Simulation summary

Within r2SCAN+rVV10, Pt3Bi4Te2 (space group #157) is found to have a width of the hyperbolic region of 0.00 eV and a mean imaginary part of the interband dielectric function from 800 to 2500 nm of 45. Within r²SCAN, YMg4Ag2 (space group #65) is found to have a width of the hyperbolic region of 0.00 eV and a mean imaginary part of the interband dielectric function from 800 to 2500 nm of 27. Within r²SCAN, BaAuGa2 (space group #166) is found to have a width of the hyperbolic region of 0.00 eV and a mean imaginary part of the interband dielectric function from 800 to 2500 nm of 27. Within r²SCAN, ZrPtAl (space group Pnma) is found to have a width of the hyperbolic region of 0.00 eV and a mean imaginary part of the interband dielectric function from 800 to 2500 nm of 38. ZrPdZn (space group P63/mmc) was studied in r²SCAN, where its width of the hyperbolic region equals 0.00 eV and its mean imaginary part of the interband dielectric function from 800 to 2500 nm equals 33. Within r²SCAN, MgNi6Si6 (space group #191) is found to have a width of the hyperbolic region of 0.00 eV and a mean imaginary part of the interband dielectric function from 800 to 2500 nm of 33. Within r²SCAN, AgAl3 (space group #166) is found to have a width of the hyperbolic region of 0.00 eV and a mean imaginary part of the interband dielectric function from 800 to 2500 nm of 56. PrCuSn (space group P63/mmc) was studied in r²SCAN, where its width of the hyperbolic region equals 0.06 eV and its mean imaginary part of the interband dielectric function from 800 to 2500 nm equals 28. La2RhAg (space group #166) was studied in r²SCAN, where its width of the hyperbolic region equals 0.00 eV and its mean imaginary part of the interband dielectric function from 800 to 2500 nm equals 33. La8AuGa2 (space group #12) was studied in r²SCAN, where its width of the hyperbolic region equals 0.00 eV and its mean imaginary part of the interband dielectric function from 800 to 2500 nm equals 53. Y2IrPt3Ga4 (space group #115) was studied in r²SCAN, where its width of the hyperbolic region equals 0.00 eV and its mean imaginary part of the interband dielectric function from 800 to 2500 nm equals 37. Within r²SCAN, YZrGa (space group #139) is found to have a width of the hyperbolic region of 0.00 eV and a mean imaginary part of the interband dielectric function from 800 to 2500 nm of 38.